* bixbyite In2O3 [Ia-3], Bi on In's site, charge +1, spin 1/2, on the In site with 6 O at a mean 2.19 Å, about C2 symmetry, nucleus: O with 1 Bi at 2.17 Å and 3 In at 2.21 to 2.26 Å, 2.17 Å from the atom with the most spin, mean of 2 alike: DFT-HSE06 local p-channel spin population (PAW-sphere projection) 0.118 electrons
* ordered Mg0.5Zn0.5O [Pmc2_1], Be substitutional on Zn, chemically ordered alloy: DD-RSH-CAM ZPL (e⁻ capture at q = +1) 3.91 eV, relaxation energy for electron capture in charge state +1 1.58 eV, average phonon energy for electron capture in charge state +1 49 meV, Huang–Rhys factor S (lower bound, electron capture, q = +1) 32.2, classical energy barrier to non-radiative electron capture by the defect in charge state +1 0.87 eV, peak emission energy Eem for electron capture at charge +1 (if radiative) 2.34 eV
* antipolar Pbca-HfO2 with 6.25% of the host cations replaced by magnesium and 12.5% by niobium, zero external stress, random alloy modelled by one Hf26Nb4Mg2O64 SQS: DFT-r2SCAN (remark: not checked against measurements) shortest cell edge in the pseudocubic setting 4.982 Å, pseudocubic lattice parameter bpc, with apc ≤ bpc ≤ cpc 5.047 Å, longest pseudocubic lattice parameter 5.208 Å
* gaseous Al(CF3)Cl2, name: dichloro(trifluoromethyl)aluminium: binary-encounter-Bethe (BEB) theory on Hartree-Fock orbitals with an ωB97M-V threshold (remark: this method missed its lab check) maximum total electron-impact ionization cross section 11.9 Å²
* pristine GaN(10-10), ordered monolayer of the phosphonic acid C6H6F9O3P (R-PO(OH)2 → RPO3H* + H*, R = 1H,1H,2H,2H-perfluorohexyl, H* on a surface anion), surface density 3.04 molecules per nm², 1 in each cell: BEEF-vdW on rev-vdW-DF2 geometries (remark: not checked against measurements; protons moved, so the layer isn't quite the equation's product) energy of reaction per attached molecule starting from the unfunctionalised substrate and the gas (negative if downhill) -5.33 eV
* α-aluminum(III) oxide [R-3c], C substitutional on O neighboring a N substitutional on O, charge +2, C1 symmetry, local vibrational mode: the 2nd highest of 2: DFT-r2SCAN (remark: may lie within the host's longitudinal optical band) proportion of the vibrational mode's kinetic energy localised on the nitrogen of the defect 0.46, proportion of the vibrational mode's kinetic energy localised on the carbon of the defect 0.18, fraction of the mode's kinetic energy on one O atom 1.53 Å from the defect C atom 0.09, fraction of the mode's kinetic energy on one Al atom 1.92 Å from the defect N atom 0.02, angle of the mode eigenvector to the crystallographic c axis at the defect's nitrogen atom 58 deg
* reactant complex of the gas-phase protolysis TaHCp2Cl2 + HCl → TaCp2Cl3 + H2, spin multiplicity 1: PW6B95-D3(BJ)//ωB97X-D3(BJ) (remark: not checked against measurements) enthalpy at 298 K with respect to the infinitely separated reactants -35.7 kJ mol⁻¹
* amorphous indium-gallium oxide (3:1 In:Ga), In atom (bonded to 6 O at 2.12 to 2.38 Å), melt-quench model no. 5, without defects: DFT-r2SCAN (remark: such values missed their lab check, which had only other elements; a learned potential made the glass) nuclear quadrupole interaction constant C_Q(¹¹⁵In) -176 MHz, EFG asymmetry parameter η 0.43
* sp²-hybridized amorphous BN, reaction B-N + H2S → B-SH + H-N of one molecule with one B-N bond, for one 1.41 Å B–N bond chosen for its low-energy transition state, attacked B coordinated by 3 N, leaving N by 3 B, B–N–B angles 112° and 123° to that bond: PBE0-D3(BJ) on r²SCAN+rVV10 geometries (remark: not checked against measurements; the glass is a bond-switching model) ΔE(free molecule + empty glass → pre-reaction complex) -0.50 eV
* near-interface hydrogen interstitial in a-HfO2/ML-MoS2, 0.2 Å inside a-HfO2 from interface 1, coordinated by 1 O (q = +1) or 1 Hf (q = -1): HSE06+D3(BJ) (remark: one site in one model; one charge is only metastable; this method missed its lab check; includes rebonding) configuration-coordinate difference ΔQ between the +1 and -1 charge states 9.8 amu^½ Å
* BaTiO3 perovskite (1 Al replacing Ti, 1 H interstitial, 8-f.u. cell), most favorable arrangement found, cell and ions relaxed, space group P1, referred to pseudo-cubic axes a ≤ b ≤ c: PBEsol on r²SCAN+rVV10 geometries (remark: not checked against measurements) site-averaged aa component of the Ba Born effective charge tensor 2.77 e, mean barium dynamical effective charge along the b axis 2.77 e, average c-axis Born charge of barium 2.86 e, site-averaged aa component of the Ti Born effective charge tensor 6.54 e, mean titanium dynamical effective charge along the b axis 5.91 e, average c-axis Born charge of titanium 5.74 e
* α-cristobalite SiO2(101) with 4.9 Q3 silanols (single Si-OH) per nm², reaction O-WCl4* + Si2H6 → O-WHCl3* + SiH2(SiH3)Cl (ligand swap with a co-reactant; following O-H* + WCl5 → O-WCl4* + HCl; the grafted W is bonded to one O and one OH of the surface), surface cell area 1.63 nm²: transition-state theory on HSE06-D3(BJ)//r²SCAN+rVV10 with a ωB97M-V cluster correction (remark: not checked against measurements; the reference surface relaxed to a lower form) log₁₀ of the first-order rate constant for reaction from the adsorbed state, in s⁻¹, at 300 °C 4.4, log₁₀ of the first-order rate constant for reaction from the adsorbed state, in s⁻¹, at 400 °C 5.6
* W [Im-3m], V on W's site at the ⟨100⟩ edge dislocation, Burgers vector ⟨100⟩, line along ⟨011⟩, glide plane (011), one defect per 8.9 Å of line: DFT-PBEsol bulk value of the shortest V bond length 2.71 Å, Löwdin partial charge of V in bulk material 0.33 e
* IGZO [R3m], Au substitutional on In, ordered host, 1×10²⁰ defects per cm³ in charge state 0: HSE06 (partly with r²SCAN force constants) + T-matrix and Boltzmann transport (remark: the same calculation in r2SCAN missed its lab check; the real, disordered material conducts heat much less well) κL (⊥ c, 300 K) 23.7 W/m-K, κph(300 K) along c 15.9 W/m-K
* carborundum [F-43m], substitutional S on the C site at the Si-core 90° Shockley partial, Burgers vector 1/6⟨112⟩, line along ⟨110⟩, glide plane (111), core structure: glide set, with the double-period reconstruction, one defect per 12.3 Å of line: HSE06 on r²SCAN geometries (remark: not checked against measurements) stable q (core site, EF − EV = Eg/2) 2 e, stable q (bulk site, EF − EV = Eg/2) 2 e
* magnesium aluminium oxide [Fd-3m], brittle cleavage parallel to the (100) crystallographic plane, spinel structure, O/Mg-terminated cut between atomic layers 0.90 Å apart: DFT-r2SCAN unrelaxed separation energy at an opening displacement of 0.15 Å 0.181 J/m², unrelaxed separation energy at an opening displacement of 0.3 Å 0.583 J/m², unrelaxed separation energy at an opening displacement of 0.45 Å 1.064 J/m², unrelaxed separation energy at an opening displacement of 0.6 Å 1.556 J/m², unrelaxed separation energy at an opening displacement of 0.8 Å 2.172 J/m², unrelaxed separation energy at an opening displacement of 1.05 Å 2.844 J/m²
* CaSi [Cmcm], interstitial Si: DFT-PBEsol (remark: the same calculation in r2SCAN missed its lab check on diffusion in compounds; a lower path may exist) c-direction migration barrier Em (reference: lowest metastable intermediate on the path) 0.04 eV
* substitutional nitrogen (N_O) near the interface in an amorphous Al2O3-on-In3GaZn2O8 stack, both layers amorphous, 5.3 Å from interface 1 in a-Al2O3, coordinated by 4 Al: TASK (remark: one site in one model; the same calculation in HSE06 missed its lab check) disproportionation energy U_eff for 2 D^q → D^(q+1) + D^(q−1), q = 0 0.99 eV
* the aqueous cleavage of the Si-Ge bond of SiH2(GeH3)-GeH3 (a cluster model of SiGe) by OH⁻, no further explicit waters, etchant at 1 mol/L, associative path: DLPNO-CCSD(T)/CBS//B3LYP-D4 plus ωB97M-V/SMD solvation (remark: this method missed its lab check; with so few waters the separated reactants lie too high, so the etchant seems too reactive) ΔG of the product complex vs. separated reactants (25 °C) -76.8 kJ mol⁻¹
* gas-phase reaction SiH2(OCH3)2 + SiH4 ⟶ 2 SiH3OCH3: CCSD(T)//ωB97X-D3(BJ) (remark: not checked against measurements) enthalpy of reaction at 298 K 30.3 kJ mol⁻¹
* Ru diffusion along the Σ3(112)[1-10] symmetric tilt GB in fcc Cu: RPBE (remark: the same calculation in r2SCAN missed its lab check) activation energy for diffusion along [1-10] (including any defect formation energy) 1.27 eV, activation energy for diffusion along [11-1] (including any defect formation energy) 1.62 eV
* amorphous Si2N2O with one added Ti atom, in the 0 charge state, mean over the most stable site of each cell: HSE06 on r²SCAN geometries (remark: not checked against measurements; a learned potential made the glass; the guest binds to a flaw of the glass in some cells; the glass settled further in some cells) E_sol (ref. free Ti atom) -4.67 eV
* zircon-type hafnium(IV) silicate, Mn substitutional on Hf, M_tot = 4 μ_B at q = -1, M_tot = 5 μ_B at q = -2: HISS (remark: such values missed their lab check) emission FWHM at 0 K for electron capture in charge state -1 0.65 eV, emission FWHM at 0 K for hole capture in charge state -2 0.55 eV
* borosilicate glass with four B to 15 Si (modelled as Si30B8O72), one N2 molecule: transition-state theory on rev-vdW-DF2 on r²SCAN+rVV10 geometries (remark: not checked against measurements; the glass is a bond-switching model; may hold only below about 10^5 Pa; uncertain by an order of magnitude or more; a real film may be far more permeable) log10 permeability in mol/(m s Pa) at 25 °C (dilute-gas limit, median of 5 cells) -30.1